[DFT-r2SCAN] CrMn2Pt in P4/mmm: DOS near E_F (about ±0.4 eV) = 1.043 states/eV per atom, spin polarization near the Fermi level = 20.78 %, highest spin moment of any atom = 3.955 Bohr magnetons
[DFT (LDA)] MnFe2Ni3 in C2/m, (100) surface, 3.7 Å film: calculated band gap = 0.00 eV
[PET-OMat-S (machine-learned potential)] La6Ni4N6Sb3P in Amm2: volume = 17.9 Å^3/atom
[DFT-r2SCAN] ordered Hf0.75Zr0.25IrNi in Cm: volume = 15.7 Å^3/atom
[MGGAC] PdGeS3, Fe substituting for Pd in a sheet, 1 in 4 (remark: doubtful): conduction band minimum below the vacuum level = 5.08 eV
[DFT-r2SCAN] Ti4Nb3Pd in Pmmm, neutral Nb vacancy (14-fold site), 32-atom cell, from the pure elements: E_f = 2.21 eV
[DFT-HSE06] Co2PtTe6 (11-20) in P-31m, 10.0 Å film (remark: doubtful: it includes the strain energy of another functional's geometry): surface formation energy = 0.81 J/m^2
[DFT-PBEsol] ordered Hf0.5ZrTi0.5S3O in C2: volume = 21.3 Å^3/atom